Calculated properties

* ZnHgGe2As4 (space group I-4): r²SCAN+rVV10 volume 24 Å³/atom